Calculated properties

compound; symmetry; theory; result
MgMnGa2O6; R3; r²SCAN+U; "mean phonon frequency ⟨ω⟩ for Mg atoms 342 1/cm; mean phonon frequency ⟨ω⟩ for Mn atoms 354 1/cm; mean phonon frequency ⟨ω⟩ for Ga atoms 229 1/cm; mean phonon frequency ⟨ω⟩ for O atoms 484 1/cm"
Sr2AgP2O8; C2/m, no. 12; r²SCAN; "mean phonon frequency ⟨ω⟩ for Ag atoms 152 1/cm; mean phonon frequency ⟨ω⟩ for Sr atoms 128 1/cm; mean phonon frequency ⟨ω⟩ for P atoms 629 1/cm; mean phonon frequency ⟨ω⟩ for O atoms 485 1/cm"
ZnK2Te2; Ibam, no. 72; r²SCAN+rVV10; "mean phonon frequency ⟨ω⟩ for K atoms 105 1/cm; mean phonon frequency ⟨ω⟩ for Zn atoms 132 1/cm; mean phonon frequency ⟨ω⟩ for Te atoms 87 1/cm"
BeCdS2; Pna2_1, no. 33; r²SCAN; "mean phonon frequency ⟨ω⟩ for Cd atoms 103 1/cm; mean phonon frequency ⟨ω⟩ for Be atoms 469 1/cm; mean phonon frequency ⟨ω⟩ for S atoms 269 1/cm"
olivine iron germanium sulfide; -; r²SCAN; "mean phonon frequency ⟨ω⟩ for Fe atoms 141 1/cm; mean phonon frequency ⟨ω⟩ for Ge atoms 205 1/cm; mean phonon frequency ⟨ω⟩ for S atoms 247 1/cm"
Ag6MnGeS8; F-43m; r²SCAN; "mean phonon frequency ⟨ω⟩ for Ag atoms 75 1/cm; mean phonon frequency ⟨ω⟩ for Mn atoms 229 1/cm; mean phonon frequency ⟨ω⟩ for Ge atoms 195 1/cm; mean phonon frequency ⟨ω⟩ for S atoms 232 1/cm"
CuCaTeF; P4/nmm, no. 129; r²SCAN; "mean phonon frequency ⟨ω⟩ for Ca atoms 172 1/cm; mean phonon frequency ⟨ω⟩ for Cu atoms 93 1/cm; mean phonon frequency ⟨ω⟩ for Te atoms 110 1/cm; mean phonon frequency ⟨ω⟩ for F atoms 244 1/cm"
GaInZnTe4; I-4, no. 82; r²SCAN+rVV10; "mean phonon frequency ⟨ω⟩ for Zn atoms 133 1/cm; mean phonon frequency ⟨ω⟩ for In atoms 118 1/cm; mean phonon frequency ⟨ω⟩ for Ga atoms 161 1/cm; mean phonon frequency ⟨ω⟩ for Te atoms 107 1/cm"
CoLiK2H6; P-3m1, no. 164; r²SCAN; "mean phonon frequency ⟨ω⟩ for K atoms 113 1/cm; mean phonon frequency ⟨ω⟩ for Li atoms 392 1/cm; mean phonon frequency ⟨ω⟩ for Co atoms 221 1/cm; mean phonon frequency ⟨ω⟩ for H atoms 1084 1/cm"
Y2Co(SO4)2(TeO3)2; P-1; r²SCAN+U; "mean phonon frequency ⟨ω⟩ for Y atoms 181 1/cm; mean phonon frequency ⟨ω⟩ for Co atoms 214 1/cm; mean phonon frequency ⟨ω⟩ for Te atoms 183 1/cm; mean phonon frequency ⟨ω⟩ for S atoms 687 1/cm; mean phonon frequency ⟨ω⟩ for O atoms 474 1/cm"
Ho2ZnS4; Pnma; r²SCAN; "mean phonon frequency ⟨ω⟩ for Ho atoms 102 1/cm; mean phonon frequency ⟨ω⟩ for Zn atoms 145 1/cm; mean phonon frequency ⟨ω⟩ for S atoms 240 1/cm"
WTaCa2O6; P2_1/c, no. 14; r²SCAN+U; "mean phonon frequency ⟨ω⟩ for Ca atoms 208 1/cm; mean phonon frequency ⟨ω⟩ for Ta atoms 184 1/cm; mean phonon frequency ⟨ω⟩ for W atoms 170 1/cm; mean phonon frequency ⟨ω⟩ for O atoms 426 1/cm"
rhombohedral strontium uranate; -; r²SCAN; "mean phonon frequency ⟨ω⟩ for Sr atoms 154 1/cm; mean phonon frequency ⟨ω⟩ for U atoms 153 1/cm; mean phonon frequency ⟨ω⟩ for O atoms 405 1/cm"
ordered Fe3Ge0.5Si0.5; P4/mmm, no. 123; r²SCAN; "mean phonon frequency ⟨ω⟩ for Fe atoms 212 1/cm; mean phonon frequency ⟨ω⟩ for Ge atoms 174 1/cm; mean phonon frequency ⟨ω⟩ for Si atoms 264 1/cm"
Sc2Ba3S6; I4/mmm, no. 139; r²SCAN+rVV10; "mean phonon frequency ⟨ω⟩ for Ba atoms 81 1/cm; mean phonon frequency ⟨ω⟩ for Sc atoms 242 1/cm; mean phonon frequency ⟨ω⟩ for S atoms 203 1/cm"
CdCu2SiTeSe3; Cm, no. 8; r²SCAN; "mean phonon frequency ⟨ω⟩ for Cu atoms 115 1/cm; mean phonon frequency ⟨ω⟩ for Cd atoms 94 1/cm; mean phonon frequency ⟨ω⟩ for Si atoms 336 1/cm; mean phonon frequency ⟨ω⟩ for Te atoms 121 1/cm; mean phonon frequency ⟨ω⟩ for Se atoms 155 1/cm"